With DFT (r2SCAN), we obtain for N4ScTi3 in Cmmm a cell volume per atom of 9.9 Å³/atom.